Simulation summary

zirconium copper nitride Zr4CuN2 in Cmcm, orthorhombic, point defect Ag_i by DFT (r2SCAN) => change in the cell's net magnetic moment due to a single silver interstitial 0.00 μ_B